Crystal	Space group	Method	Volume [Å³ per atom]
Li4CaSb2	R-3m	LDA	20.4
ordered AlI0.5Br0.5	C2/m	HSE06+D3(BJ)	34.6